DFT results

r²SCAN gives GdZrO4 in P-1 a calculated direct gap E_g^dir of 0.95 eV.
r2SCAN+U predicts that MgNiCo3O8 in R-3m has a calculated direct gap E_g^dir of 1.19 eV.
r2SCAN+rVV10 predicts that ZrAs2Se5 in P-1 has a calculated direct gap E_g^dir of 0.60 eV.
HSEsol predicts that RbPaS3 in R-3 has a calculated direct gap E_g^dir of 2.92 eV, a calculated E_gap with SO coupling of 2.74 eV, a mass per unit volume of 4.40 g/cm^3 and an energy relative to competing phases of -58 meV atom⁻¹.
r²SCAN predicts that hexagonal germanium oxide has a calculated direct gap E_g^dir of 4.28 eV. Experimentally, it has a band gap of 6.6 eV (hexagonal, quartz type).
r²SCAN gives SrRe2O7 in C2/c (nonmagnetic calculation) a calculated direct gap E_g^dir of 1.08 eV.
HSE06 predicts that Rb2YSbS4 in R-3m has a calculated direct gap E_g^dir of 2.22 eV.
HSE06 gives BeCN2 in R-3m a calculated direct gap E_g^dir of 5.17 eV.